compound; symmetry; method; D_calc [g/cc]; energy relative to competing phases [meV/atom]
Tb2MnVO8; I-4m2; r²SCAN; 5.74; 27